Calculated properties

Tl2Ba4O6(CO3) (Cm) was studied in r2SCAN, where its electron effective mass along a direction 11° from [100] equals 0.63 m0, its electron effective mass along a direction 11° from the reciprocal axis c* equals 0.66 m0 and its effective mass of electrons along the crystallographic b axis equals 0.80 m0.